## HfInNiPt(110) surface [#216], film 11.3 angstroms in thickness
MS-PBEl results
remark: doubtful: it includes the strain energy of another functional's geometry
surface energy: 1.45 J/m2

## Fe$_4$ScSi$_2$(001) surface [#136], film 9.3 angstroms in thickness
r2SCAN meta-GGA results
remark: doubtful: it includes the strain energy of another functional's geometry
surface energy: 2.11 J/m2

## Al$_3$IrNb$_2$(10$\bar{1}$0) surface [#194], film 8.9 angstroms in thickness
MS0 results
remark: doubtful: it includes the strain energy of another functional's geometry
surface energy: 1.92 J/m2

## AsCs$_2$Tl(010) surface [#11], film 9.9 angstroms in thickness
PET-OMat-S (machine-learned potential) results
surface energy: 0.15 J/m2

## Cd$_5$Se$_3$Te$_2$(010) surface [#160], film 8.8 angstroms in thickness
GGA-PBEsol results
surface energy: 0.27 J/m2

## In$_2$LaPd(001) surface [#63], film 7.5 angstroms in thickness
HSE06 hybrid DFT results
remark: doubtful: it includes the strain energy of another functional's geometry
surface energy: 1.14 J/m2

## Hf$_2$Si$_2$W(100) surface [#127], film 6.6 angstroms in thickness
PET-OMat-S (machine-learned potential) results
surface energy: 2.47 J/m2

## Ca$_4$Se$_3$(10$\bar{1}$1) surface [#166], film 3.5 angstroms in thickness
GGA-PBEsol results
surface energy: 0.68 J/m2